DFT results

Q: What does r²SCAN give for Sr₃MgSi₈ (space group #155)?
A: The density is 3.17 g/cm³, the energy above competing phases is 88 meV/atom, the cohesive energy is 3.96 eV/atom and the states at Fermi level is 0.09 per eV per atom.